First-principles data

According to r2SCAN+rVV10, an atomically thin sheet of MgAu2F8 (space group C2/m, monoclinic) (1-layer) has an ionization potential of 8.45 eV.
At the DFT-HSE06 level, the (010) face of Ba3Mg2As4 (space group C2/m, monoclinic) (d_slab = 4.5 Å) shows an ionization potential of 2.91 eV.
According to DFT-PBEsol, the (010) face of ordered Mg0.5Zn0.5O (space group Pmc21, orthorhombic) (d_slab = 5.6 Å) has an ionization potential of 5.48 eV.
At the DFT-HSE06 level, the (100) face of RaAgSF (space group P4/nmm, tetragonal) (d_slab = 6.4 Å) shows an ionization potential of 4.29 eV.
According to TASK, an atomically thin sheet of GaAl2Te3 (space group C2/m, monoclinic) (1-layer) has an ionization potential of 5.13 eV.
According to WC, the (010) face of InAl2AsSb2 (space group Imm2, orthorhombic) (d_slab = 12.9 Å) has an ionization potential of 4.77 eV.
At the DFT-HSE06 level, a (010) film of Rb2AgNbS4 (about 14 Å thick, with Se for the outermost S) shows an ionization potential of 5.38 eV.
According to r2SCAN+D3(BJ)-ATM, the (10-11) face of Hf2CN4 (space group P-3m1, trigonal) (d_slab = 8.5 Å) has an ionization potential of 5.77 eV.